Computed values

[scalar-relativistic r2SCAN] an isolated pair of neutral Si and Rb atoms, lowest electronic state found, classical scattering by the repulsive part of the potential, Rb striking Si at rest, by laboratory energy (remark: not checked against measurements): nuclear contribution to the stopping cross section at 404 eV = 601 eV Å², nuclear contribution to the stopping cross section at 1213 eV = 1000 eV Å², nuclear contribution to the stopping cross section at 4043 eV = 1590 eV Å², nuclear contribution to the stopping cross section at 12130 eV = 2210 eV Å²
[scalar-relativistic r2SCAN] isolated Cd⁰–Tl⁰ atom pair, lowest-lying state found, classical elastic scattering, repulsive part of the interaction, Tl initially at rest, vs. Cd lab kinetic energy (remark: not checked against measurements): nuclear contribution to the stopping cross section at 155 eV = 416 eV Å², nuclear contribution to the stopping cross section at 465 eV = 820 eV Å², nuclear contribution to the stopping cross section at 1550 eV = 1570 eV Å², nuclear contribution to the stopping cross section at 4650 eV = 2640 eV Å²
[scalar-relativistic r2SCAN] isolated Mg⁰–Sc⁰ atom pair, lowest-lying state found, classical elastic scattering, repulsive part of the interaction, Mg initially at rest, vs. Sc lab kinetic energy (remark: not checked against measurements): nuclear contribution to the stopping cross section at 285 eV = 411 eV Å², nuclear contribution to the stopping cross section at 855 eV = 634 eV Å², nuclear contribution to the stopping cross section at 2850 eV = 940 eV Å², nuclear contribution to the stopping cross section at 8549 eV = 1220 eV Å²
[scalar-relativistic r2SCAN] isolated Mn⁰–Bi⁰ atom pair, lowest-lying state found, classical elastic scattering, repulsive part of the interaction, Bi initially at rest, vs. Mn lab kinetic energy (remark: not checked against measurements): nuclear contribution to the stopping cross section at 126 eV = 206 eV Å², nuclear contribution to the stopping cross section at 379 eV = 385 eV Å², nuclear contribution to the stopping cross section at 1263 eV = 699 eV Å², nuclear contribution to the stopping cross section at 3789 eV = 1140 eV Å²
[scalar-relativistic r2SCAN] isolated Al⁰–Cs⁰ atom pair, lowest-lying state found, classical elastic scattering, repulsive part of the interaction, Cs initially at rest, vs. Al lab kinetic energy (remark: not checked against measurements): nuclear contribution to the stopping cross section at 120 eV = 155 eV Å², nuclear contribution to the stopping cross section at 361 eV = 256 eV Å², nuclear contribution to the stopping cross section at 1203 eV = 421 eV Å², nuclear contribution to the stopping cross section at 3609 eV = 591 eV Å²
[scalar-relativistic r2SCAN] isolated I⁰–Os⁰ atom pair, lowest-lying state found, classical elastic scattering, repulsive part of the interaction, Os initially at rest, vs. I lab kinetic energy (remark: not checked against measurements): nuclear contribution to the stopping cross section at 167 eV = 461 eV Å², nuclear contribution to the stopping cross section at 500 eV = 912 eV Å², nuclear contribution to the stopping cross section at 1667 eV = 1750 eV Å², nuclear contribution to the stopping cross section at 5001 eV = 2950 eV Å²
[scalar-relativistic r2SCAN] isolated S⁰–Te⁰ atom pair, lowest-lying state found, classical elastic scattering, repulsive part of the interaction, Te initially at rest, vs. S lab kinetic energy (remark: not checked against measurements): nuclear contribution to the stopping cross section at 125 eV = 179 eV Å², nuclear contribution to the stopping cross section at 375 eV = 317 eV Å², nuclear contribution to the stopping cross section at 1251 eV = 541 eV Å²
[scalar-relativistic r2SCAN] isolated Li⁰–Pt⁰ atom pair, lowest-lying state found, classical elastic scattering, repulsive part of the interaction, Pt initially at rest, vs. Li lab kinetic energy (remark: not checked against measurements): nuclear contribution to the stopping cross section at 104 eV = 14.3 eV Å², nuclear contribution to the stopping cross section at 311 eV = 23.9 eV Å², nuclear contribution to the stopping cross section at 1036 eV = 36.6 eV Å², nuclear contribution to the stopping cross section at 3107 eV = 46.7 eV Å²
[scalar-relativistic r2SCAN] an isolated pair of neutral S and Ta atoms, lowest electronic state found, classical scattering by the repulsive part of the potential, Ta striking S at rest, by laboratory energy (remark: not checked against measurements): nuclear contribution to the stopping cross section at 664 eV = 684 eV Å², nuclear contribution to the stopping cross section at 1993 eV = 1270 eV Å², nuclear contribution to the stopping cross section at 6644 eV = 2230 eV Å², nuclear contribution to the stopping cross section at 19932 eV = 3450 eV Å²
[scalar-relativistic r2SCAN] isolated Y⁰–Re⁰ atom pair, lowest-lying state found, classical elastic scattering, repulsive part of the interaction, Y initially at rest, vs. Re lab kinetic energy (remark: not checked against measurements): nuclear contribution to the stopping cross section at 309 eV = 650 eV Å², nuclear contribution to the stopping cross section at 928 eV = 1310 eV Å², nuclear contribution to the stopping cross section at 3094 eV = 2550 eV Å², nuclear contribution to the stopping cross section at 9283 eV = 4240 eV Å²
[scalar-relativistic r2SCAN] isolated Ge⁰–In⁰ atom pair, lowest-lying state found, classical elastic scattering, repulsive part of the interaction, In initially at rest, vs. Ge lab kinetic energy (remark: not checked against measurements): nuclear contribution to the stopping cross section at 163 eV = 348 eV Å², nuclear contribution to the stopping cross section at 490 eV = 677 eV Å², nuclear contribution to the stopping cross section at 1633 eV = 1250 eV Å²
[scalar-relativistic r2SCAN] isolated H⁰–Cr⁰ atom pair, lowest-lying state found, classical elastic scattering, repulsive part of the interaction, H initially at rest, vs. Cr lab kinetic energy (remark: not checked against measurements): nuclear contribution to the stopping cross section at 5258 eV = 153 eV Å², nuclear contribution to the stopping cross section at 15775 eV = 209 eV Å², nuclear contribution to the stopping cross section at 52583 eV = 229 eV Å², nuclear contribution to the stopping cross section at 157750 eV = 190 eV Å²
[scalar-relativistic r2SCAN] isolated Kr⁰–Ru⁰ atom pair, lowest-lying state found, classical elastic scattering, repulsive part of the interaction, Kr initially at rest, vs. Ru lab kinetic energy (remark: not checked against measurements): nuclear contribution to the stopping cross section at 221 eV = 512 eV Å², nuclear contribution to the stopping cross section at 662 eV = 985 eV Å², nuclear contribution to the stopping cross section at 2206 eV = 1800 eV Å², nuclear contribution to the stopping cross section at 6618 eV = 2810 eV Å²
[scalar-relativistic r2SCAN] isolated Mn⁰–Fe⁰ atom pair, lowest-lying state found, classical elastic scattering, repulsive part of the interaction, Fe initially at rest, vs. Mn lab kinetic energy (remark: not checked against measurements): nuclear contribution to the stopping cross section at 198 eV = 283 eV Å², nuclear contribution to the stopping cross section at 595 eV = 540 eV Å², nuclear contribution to the stopping cross section at 1984 eV = 996 eV Å², nuclear contribution to the stopping cross section at 5951 eV = 1580 eV Å²
[scalar-relativistic r2SCAN] isolated Ar⁰–Te⁰ atom pair, lowest-lying state found, classical elastic scattering, repulsive part of the interaction, Ar initially at rest, vs. Te lab kinetic energy (remark: not checked against measurements): nuclear contribution to the stopping cross section at 419 eV = 728 eV Å², nuclear contribution to the stopping cross section at 1258 eV = 1290 eV Å², nuclear contribution to the stopping cross section at 4194 eV = 2160 eV Å², nuclear contribution to the stopping cross section at 12582 eV = 3140 eV Å²
[scalar-relativistic r2SCAN] an isolated pair of neutral O and W atoms, lowest electronic state found, classical scattering by the repulsive part of the potential, O striking W at rest, by laboratory energy (remark: not checked against measurements): nuclear contribution to the stopping cross section at 109 eV = 43.5 eV Å², nuclear contribution to the stopping cross section at 326 eV = 82.8 eV Å², nuclear contribution to the stopping cross section at 1087 eV = 146 eV Å², nuclear contribution to the stopping cross section at 3261 eV = 214 eV Å²
[scalar-relativistic r2SCAN] isolated I⁰–Hg⁰ atom pair, lowest-lying state found, classical elastic scattering, repulsive part of the interaction, I initially at rest, vs. Hg lab kinetic energy (remark: not checked against measurements): nuclear contribution to the stopping cross section at 258 eV = 731 eV Å², nuclear contribution to the stopping cross section at 774 eV = 1450 eV Å², nuclear contribution to the stopping cross section at 2581 eV = 2830 eV Å², nuclear contribution to the stopping cross section at 7742 eV = 4740 eV Å²
[scalar-relativistic r2SCAN] homonuclear pair of neutral bromine atoms in isolation, lowest electronic state found, classical scattering by the repulsive part of the potential, Br striking Br at rest, by laboratory energy (remark: not checked against measurements): nuclear contribution to the stopping cross section at 200 eV = 448 eV Å², nuclear contribution to the stopping cross section at 600 eV = 819 eV Å², nuclear contribution to the stopping cross section at 2000 eV = 1450 eV Å², nuclear contribution to the stopping cross section at 6000 eV = 2290 eV Å²
[scalar-relativistic r2SCAN] an isolated pair of neutral Kr and Tl atoms, lowest electronic state found, classical scattering by the repulsive part of the potential, Tl striking Kr at rest, by laboratory energy (remark: not checked against measurements): nuclear contribution to the stopping cross section at 344 eV = 778 eV Å², nuclear contribution to the stopping cross section at 1032 eV = 1470 eV Å², nuclear contribution to the stopping cross section at 3439 eV = 2790 eV Å², nuclear contribution to the stopping cross section at 10317 eV = 4560 eV Å²
[scalar-relativistic r2SCAN] isolated H⁰–Hf⁰ atom pair, lowest-lying state found, classical elastic scattering, repulsive part of the interaction, Hf initially at rest, vs. H lab kinetic energy (remark: not checked against measurements): nuclear contribution to the stopping cross section at 101 eV = 1.32 eV Å², nuclear contribution to the stopping cross section at 302 eV = 1.92 eV Å², nuclear contribution to the stopping cross section at 1006 eV = 2.49 eV Å², nuclear contribution to the stopping cross section at 3017 eV = 2.77 eV Å²
[scalar-relativistic r2SCAN] homonuclear pair of neutral argon atoms in isolation, lowest electronic state found, classical scattering by the repulsive part of the potential, Ar striking Ar at rest, by laboratory energy (remark: this method missed its lab check on noble gases' repulsion below 80 eV): nuclear contribution to the stopping cross section at 200 eV = 373 eV Å², nuclear contribution to the stopping cross section at 600 eV = 617 eV Å², nuclear contribution to the stopping cross section at 2000 eV = 894 eV Å², nuclear contribution to the stopping cross section at 6000 eV = 1150 eV Å²
[scalar-relativistic r2SCAN] isolated Ar⁰–Ga⁰ atom pair, lowest-lying state found, classical elastic scattering, repulsive part of the interaction, Ga initially at rest, vs. Ar lab kinetic energy (remark: not checked against measurements): nuclear contribution to the stopping cross section at 157 eV = 261 eV Å², nuclear contribution to the stopping cross section at 472 eV = 443 eV Å², nuclear contribution to the stopping cross section at 1573 eV = 752 eV Å², nuclear contribution to the stopping cross section at 4719 eV = 1090 eV Å²
[scalar-relativistic r2SCAN] isolated Ta⁰–Bi⁰ atom pair, lowest-lying state found, classical elastic scattering, repulsive part of the interaction, Ta initially at rest, vs. Bi lab kinetic energy (remark: not checked against measurements): nuclear contribution to the stopping cross section at 215 eV = 651 eV Å², nuclear contribution to the stopping cross section at 646 eV = 1270 eV Å², nuclear contribution to the stopping cross section at 2155 eV = 2470 eV Å², nuclear contribution to the stopping cross section at 6465 eV = 4310 eV Å²
[scalar-relativistic r2SCAN] an isolated pair of neutral Ge and I atoms, lowest electronic state found, classical scattering by the repulsive part of the potential, Ge striking I at rest, by laboratory energy (remark: not checked against measurements): nuclear contribution to the stopping cross section at 157 eV = 354 eV Å², nuclear contribution to the stopping cross section at 472 eV = 663 eV Å², nuclear contribution to the stopping cross section at 1572 eV = 1230 eV Å², nuclear contribution to the stopping cross section at 4717 eV = 1930 eV Å²